[r²SCAN+rVV10//rev-vdW-DF2] the reaction Mo(CH2CHCHCH2)3* → Mo(CH2CHCHCH2)2(CH2CHCCH2)* + H* on Mo(110) precovered with 9.1 NH per nm², 1.75 nm² cell (remark: the same calculation in rev-vdW-DF2 missed its lab check on clean surfaces' barriers; an adsorbed state may be short-lived; the layer has a lower arrangement that the search missed): activation barrier from the adsorbed reactant = 0.56 eV
[rev-vdW-DF2] step Ru(acac)2(CO)2* → Ru(CH3C(O)CHC(CH2)O)(acac)(CO)2* + H* on an Ru(0001) slab carrying 5.7 preadsorbed NH per nm², 1.59 nm² cell, acac: acetylacetonate (remark: this method missed its lab check on clean surfaces' barriers): activation barrier from the adsorbed reactant = 0.16 eV, energy of the transition state less that on the clean surface, both relative to the gas = 0.70 eV